DFT results

PBEsol gives VSiC₂ (R3m, no. 160) a lowest optical phonon frequency at Γ (imaginary shown as negative) of 167.7 cm-1.

PBEsol predicts that In₃Ga₂As₄P (R3m, no. 160) has a lowest optical phonon frequency at Γ (imaginary shown as negative) of 33.53 cm-1, an orientation-averaged phonon thermal conductivity at 300 K of 15.60 W/(m·K), a phonon thermal conductivity perpendicular to the c-axis at 300 K of 16.49 W/(m·K) and a directionally averaged lattice thermal conductivity at 300 K without isotope scattering of 15.69 W/(m·K).

r2SCAN gives tetragonal barium dioxide (-1.5% equibiaxial strain in (110)) a lowest optical phonon frequency at Γ (imaginary shown as negative) of 154.5 cm-1.

MACE-MPA-0 (machine-learned potential) predicts that HfTiBS (R3m, no. 160) has a lowest optical phonon frequency at Γ (imaginary shown as negative) of 133.4 cm-1.

PBEsol predicts that the Hf-Co compound Hf₅Co₃ (P4/mmm, no. 123) has a lowest optical phonon frequency at Γ (imaginary shown as negative) of 42.22 cm-1.

PET-OMAD-S (machine-learned potential) predicts that SrPtZn₂Si (strontium platinum zinc silicide) (I4mm, no. 107) has a lowest optical phonon frequency at Γ (imaginary shown as negative) of 88.43 cm-1.

PBEsol gives Cr₂GaC (chromium gallium carbide) (C2/m, no. 12) (remark: doubtful: it relaxed to a cell whose proportions differ from the given one's by over 8%) a lowest optical phonon frequency at Γ (imaginary shown as negative) of 114.5 cm-1.

r2SCAN gives CsTl₂InCl₆ (cesium thallium indium chloride) (R3, no. 146) a lowest optical phonon frequency at Γ (imaginary shown as negative) of 28.88 cm-1.

HSE06 gives YCuOTe (P4/nmm) a lowest optical phonon frequency at Γ (imaginary shown as negative) of 57.72 cm-1.

SOGGA predicts that CsRb₂YI₆ (cesium rubidium yttrium iodide) (R3, no. 146) has a lowest optical phonon frequency at Γ (imaginary shown as negative) of 23.28 cm-1, a mean electronic dielectric constant ε_∞ of 3.116, an orientationally averaged refractive index in the long-wavelength limit of 1.765 and a birefringence (n_e − n_o) of 0.000.

PBEsol gives MgGa₂HfO₆ (magnesium gallium hafnium oxide) (R3, no. 146) (-2.4% uniaxial deformation along [112̄0]) a lowest optical phonon frequency at Γ (imaginary shown as negative) of 138.2 cm-1, a mean electronic dielectric constant ε_∞ of 4.298 and an orientationally averaged refractive index in the long-wavelength limit of 2.073.

PBE0 gives wurtzite gallium mononitride (+3% equibiaxial strain in (101̄0)) a lowest optical phonon frequency at Γ (imaginary shown as negative) of 143.7 cm-1.

PET-OMAD-S (machine-learned potential) gives NbMoN (niobium molybdenum nitride) (Pmn2₁, no. 31) a lowest optical phonon frequency at Γ (imaginary shown as negative) of 128.5 cm-1.

r2SCAN predicts that Mg3Zr2TiN6 (C2/m) has a lowest optical phonon frequency at Γ (imaginary shown as negative) of 56.87 cm-1.

PBEsol predicts that PtS (platinous sulfide) (P4₂/mmc, no. 131) has a lowest optical phonon frequency at Γ (imaginary shown as negative) of 105.9 cm-1.

PET-OMat-S (machine-learned potential) gives the Hf-Co compound Hf₂Co (I4/mcm, no. 140) a lowest optical phonon frequency at Γ (imaginary shown as negative) of 77.65 cm-1.

MACE-MPA-0+D3(BJ) (machine-learned potential) gives SrMg₇O₈ (strontium magnesium oxide) (P3m1, no. 156) a lowest optical phonon frequency at Γ (imaginary shown as negative) of 104.3 cm-1.

SevenNet-l3i5 (machine-learned potential) predicts that MgCdCu₄O₆ (magnesium cadmium copper oxide) (Pmm2, no. 25) has a lowest optical phonon frequency at Γ (imaginary shown as negative) of 71.76 cm-1.

PBEsol predicts that Ba₂AlO₃Br (P4/nmm, no. 129) has a lowest optical phonon frequency at Γ (imaginary shown as negative) of 32.82 cm-1, a mean electronic dielectric constant ε_∞ of 4.044, an orientationally averaged refractive index in the long-wavelength limit of 2.011 and a birefringence (n_e − n_o) of -0.019.

PET-OMat-S (machine-learned potential) gives Cu₃AsS₄ (P4̄3m, no. 215) a lowest optical phonon frequency at Γ (imaginary shown as negative) of 77.91 cm-1.

r2SCAN predicts that Ti₄O (titanium oxide) (Pm3̄m, no. 221) has a lowest optical phonon frequency at Γ (imaginary shown as negative) of 192.1 cm-1.

rVV10 gives Al2Se2ClBr (Cm) a lowest optical phonon frequency at Γ (imaginary shown as negative) of 42.94 cm-1.

PBEsol gives the La-Ag compound La₅Ag (P4/mmm, no. 123) (+2% equibiaxial strain in (110)) a lowest optical phonon frequency at Γ (imaginary shown as negative) of 38.61 cm-1.

MACE-MPA-0 (machine-learned potential) gives Sc₃In₂AgSe₈ (scandium indium silver selenide) (R3m, no. 160) a lowest optical phonon frequency at Γ (imaginary shown as negative) of 36.11 cm-1.

r2SCAN predicts that Ge₅Si₃ (P4̄m2, no. 115) has a lowest optical phonon frequency at Γ (imaginary shown as negative) of 77.76 cm-1, an orientation-averaged phonon thermal conductivity at 300 K of 41.12 W/(m·K), a phonon thermal conductivity perpendicular to the c-axis at 300 K of 45.51 W/(m·K), a c-axis component of the lattice thermal conductivity tensor at 300 K of 32.34 W/(m·K) and a directionally averaged lattice thermal conductivity at 300 K without isotope scattering of 45.51 W/(m·K).

HSE06 gives InGa₂AlP₄ (indium gallium aluminum phosphide) (P3m1, no. 156) (in the unit cell of InGa₂AlAs₄) a lowest optical phonon frequency at Γ (imaginary shown as negative) of 58.95 cm-1.

PBEsol gives the Ta-Au compound Ta₄Au (Fmmm, no. 69) (-1% equibiaxial strain in (010)) a lowest optical phonon frequency at Γ (imaginary shown as negative) of 22.03 cm-1.

PBEsol predicts that KCuS (potassium copper sulfide) (Pnma, no. 62) has a lowest optical phonon frequency at Γ (imaginary shown as negative) of 24.96 cm-1.

PET-OMAD-S (machine-learned potential) gives the Ti-Ta-W compound Ti₂TaW₅ (C2/m, no. 12) a lowest optical phonon frequency at Γ (imaginary shown as negative) of 121.0 cm-1.

AM05 predicts that MoNiAl2 (Fm-3m) has a lowest optical phonon frequency at Γ (imaginary shown as negative) of 186.9 cm-1.

PET-MAD-S 1.6+D3(BJ) (machine-learned potential) predicts that trigonal elemental selenium (P3₁21, no. 152) (shear strain of +2.25% between the [0001] and [11̄00] directions) has a lowest optical phonon frequency at Γ (imaginary shown as negative) of 94.17 cm-1.

LDA gives K3SH (Pm-3m) a lowest optical phonon frequency at Γ (imaginary shown as negative) of 44.50 cm-1.